Simulation summary

r²SCAN+rVV10 predicts that SiH$_{3}$ on the bare p(2×2)-reconstructed Ge(100) surface with buckled dimers (coverage 0.78 × 10¹⁴ cm⁻², molecular state) (remark: this method missed its lab check) has a ΔE$_{ads}$ (negative means binding) of -2.39 eV.
r²SCAN+rVV10 predicts that Zr(OiPr)4 adsorbed on bare Cu(111) (coverage 0.67 × 10¹⁴ cm⁻², molecular state) (remark: this method missed its lab check; counts from the monomer, though the vapour can be largely dimers) has a ΔE$_{ads}$ (negative means binding) of -2.00 eV.
rev-vdW-DF2 predicts that RuO$_{4}$ adsorbed at the bare (100) facet of TiN (coverage 0.86 × 10¹⁴ cm⁻², molecular state) (remark: the same calculation in r2SCAN+rVV10 missed its lab check; partly dissociated, with a bond stretched by over 18%) has a ΔE$_{ads}$ (negative means binding) of -7.29 eV.
vdW-DF2 gives the COS/CoSi$_{2}$(111) adsorption system, bare substrate with Si-Co-Si trilayer termination (coverage 0.91 × 10¹⁴ cm⁻², molecular state) (remark: not checked against measurements; at best metastable, as a reacted form is lower in r2SCAN+rVV10) a ΔE$_{ads}$ (negative means binding) of -0.05 eV.